Computed values

Within r2SCAN, Ba2BiRhO6 (Fm-3m) is found to have a density of 7.52 g/cm³, a cohesive energy of 4.75 eV/atom and a states at Fermi level of 0.551 per eV per atom. 2H-WSe$_2$ (P6$_3$/mmc) was studied in rev-vdW-DF2, where its density equals 9.18 g/cm³ and its energy above competing phases equals -551 meV/atom. Experiment gives it a density of 9.2 g/cm³ (hexagonal, 298 K). SrAu$_5$ (P6/mmm) was studied in r2SCAN, where its density equals 13.92 g/cm³, its energy above competing phases equals -36 meV/atom, its cohesive energy equals 3.64 eV/atom and its states at Fermi level equals 0.34 per eV per atom. YAl$_2$Ge$_2$ (P-3m1) was studied in r2SCAN, where its density equals 4.63 g/cm³, its energy above competing phases equals -22 meV/atom, its cohesive energy equals 4.30 eV/atom and its states at Fermi level equals 0.29 per eV per atom. Rb$_2$Cu$_2$TiS$_4$ (P4$_2$/mcm) was studied in r2SCAN+rVV10, where its density equals 3.88 g/cm³, its energy above competing phases equals -84 meV/atom and its cohesive energy equals 4.26 eV/atom. ZrPtSn (F-43m) was studied in r2SCAN, where its density equals 10.37 g/cm³, its energy above competing phases equals -267 meV/atom and its cohesive energy equals 6.03 eV/atom. Within r2SCAN+rVV10, NaGeP (R3m) is found to have a density of 3.24 g/cm³, an energy above competing phases of 25 meV/atom and a cohesive energy of 3.25 eV/atom. Cr2O3 (R-3c) was studied in r2SCAN+U+rVV10, where its density equals 5.24 g/cm³ and its energy above competing phases equals -178 meV/atom. When it is measured, the density is 5.21 g/cm³ (eskolaite, 298 K). Within rev-vdW-DF2, CdGa$_2$I$_2$Br$_6$ (P-3) is found to have a density of 4.15 g/cm³ and an energy above competing phases of 58 meV/atom. KTh$_2$Se$_4$S$_2$ (Immm) was studied in r2SCAN+rVV10, where its density equals 5.96 g/cm³, its energy above competing phases equals -16 meV/atom, its cohesive energy equals 5.18 eV/atom and its states at Fermi level equals 0.07 per eV per atom. LiRuAl$_2$ (P4/mmm) was studied in r2SCAN, where its density equals 4.82 g/cm³, its cohesive energy equals 4.29 eV/atom and its states at Fermi level equals 0.233 per eV per atom. Within r2SCAN, K$_2$PbSnO$_3$ (P2$_1$) is found to have a density of 4.87 g/cm³ and a cohesive energy of 3.82 eV/atom.